Simulation summary

Crystal & Space group & System & Functional & Remark & Result \\
\hline
a-GaZnO (Ga:Zn = 1:1) & - & Zn atom (neighbours O at 1.92, 1.98, 2.05 and 2.17 Å; nearest metal Ga at 2.82 Å; 2.34 Å from the defect) at an O vacancy holding one H (charge 0; as H on metal; the missing O was bonded to 1 Ga and 2 Zn; nearest metals Ga at 1.6 Å, Zn at 1.7 Å, Zn at 2.3 Å, Ga at 3.2 Å and Ga at 3.4 Å) & r²SCAN & not checked against measurements; a learned potential made the glass; the isotropic part lacks core polarization; this form is never the stable one in HSE06 & A_iso(⁶⁷Zn) -4.1 MHz; smallest-magnitude principal value of the ⁶⁷Zn hyperfine tensor -2.7 MHz; zinc-67 principal hyperfine parameter A of intermediate magnitude -4.7 MHz; principal ⁶⁷Zn hyperfine coupling constant of largest magnitude -5.0 MHz \\
SiBr₃N(CH₃)₂(ads) on Si-terminated TiSi₂(111), C54 phase & - & - & rev-vdW-DF2 & this method missed its lab check on binding energies & G_ads (harmonic), 10 Pa, 200 °C 0.71 eV; G_ads (harmonic), 10 Pa, 300 °C 0.99 eV; G_ads (harmonic), 10 Pa, 400 °C 1.28 eV \\
Si(111), with one CH3 on each top Si atom & - & etch step (*Si)3Si(CH3) + H2O(g) → (*Si)3Si(OH) + CH4(g) (H2O replacing CH3), 1.15 nm² surface cell & r²SCAN+rVV10 & not checked against measurements & ΔE_ads before reaction (negative if bound) -0.12 eV; overall reaction energy, separated reactants to separated products -0.95 eV; energy of reaction from the isolated reactants to the adsorbed products, without desorption -1.07 eV; desorption energy of the volatile product 0.13 eV \\
tantalum heminitride & P3̄1m, no. 162 & vacancy-mediated migration of W, substituting for Ta, as a complex with a vacant Ta site & r²SCAN & not checked against measurements; activation energies built on it missed their lab check & migration energy in the (001) plane 3.73 eV; upper bound on the migration barrier for three-dimensional diffusion 4.29 eV; E_saddle,max (solute hops) − E_min (solute–vacancy pair) 3.73 eV \\
wurtzite-structure Ga₀.₇₅Sc₀.₂₅N with 16.7% of its cation sites occupied by Lu & - & σ = 0, single SQS configuration, Ga₂₈Sc₁₂Lu₈N₄₈ & r²SCAN+rVV10 & - & mean BEC of Ga perpendicular to c 2.74 e; Z*_33(Ga), mean, with axis 3 along c 2.81 e; mean BEC of Lu perpendicular to c 2.86 e; Z*_33(Lu), mean, with axis 3 along c 3.23 e; mean BEC of Sc perpendicular to c 3.04 e; Z*_33(Sc), mean, with axis 3 along c 3.36 e \\
gas-phase dissociative ionization e⁻ + RhMeCl2 → RhCl2 + CH3⁺ + 2 e⁻ & - & - & r²SCAN-D4//ωB97X-D3(BJ) & not checked against measurements; a ground state's spin is unsure & thermochemical threshold at 0 K 12.27 eV \\
antipolar Pbca-ZrO₂ with 3.12% of the host cations replaced by yttrium and 3.12% by niobium & - & σ = 0, single SQS configuration, Zr₃₀YNbO₆₄ & r²SCAN+rVV10 & - & crystal volume per cation-sublattice site 33.70 Å^3 \\
vacant O site in amorphous In–Ga oxide (In:Ga = 3:1) & - & 180-atom supercell, sample 3 & r²SCAN & a learned potential made the glass; not checked against measurements & E_mean over all locally relaxed O sites − E_min (lowest found), charge state +2 1.39 eV; σ_E over all O sites (q = +2, each only locally relaxed) 0.71 eV \\
a-InGaO (In:Ga = 1:5) & - & Ga atom (neighbours O at 1.91, 1.93, 2.00 and 2.10 Å; H at 1.57 Å; nearest metal Ga at 3.09 Å; 1.57 Å from the defect) at an O vacancy holding one H (charge -1; as H on metal; the missing O was bonded to 1 In and 2 Ga; nearest metals Ga at 1.9 Å, In at 2.0 Å, Ga at 2.4 Å, Ga at 3.4 Å and Ga at 3.6 Å) & r²SCAN ΔSCF & not checked against measurements; a learned potential made the glass; metals trap two of the electrons, and in HSE06 such forms are almost never as stable as charge +1; without the cell's charged background, about 0.2 eV higher per unit of positive charge & Ga 2p core-level binding energy shift relative to the Ga average in the defect-free film -0.14 eV \\
clean (100) surface of germanium with p(2×2) ordering of buckled dimers & - & Cl atom (in Cl3Hf; bonded to Hf, and to Ge of the surface) of the adsorbed product of the step HfCl4 → HfCl3* + Cl*, at a coverage of 0.78/nm² & r²SCAN+rVV10 & the product may have lower forms & internuclear distance of the chlorine-hafnium bond 2.44 Å; adsorbate–surface Cl–Ge bond length 2.53 Å; vertical distance above the highest heavy atom of the adsorbate-free surface 1.5 Å \\
gaseous AlMe2(CH2Ph)⁻ & - & doublet, anion of: (benzyl)dimethylaluminium & ωB97X-D3(BJ) & - & shortest centre–ligand Al–C bond distance 2.008 Å; longest Al–C distance from the central atom to a ligand 2.052 Å; C-Al-C bond angle (min.) 109 degrees; largest carbon–aluminum–carbon bond angle 112 degrees \\
interstitial O in a stack of amorphous Al2O3 between Mo(110) electrodes & - & 2.1 Å from the electrode's outer plane at interface 1, 8.9×10¹³ per cm² & HSE06 & one site in one model; only its sign was checked against measurements & change in the barrier to electrons at the gate electrode (positive when the effective work function goes up) -0.06 eV \\